crystal; space group; method; density [g/cm³]; energy above competing phases [meV/atom]; cohesive energy [eV/atom]; states at Fermi level [per eV per atom]
CsRu2P2; I4/mmm, no. 139; r²SCAN; 5.74; -94; 4.75; 0.45
CaRuSi; P4/nmm, no. 129; r²SCAN; 4.68; -66; 5.07; 0.32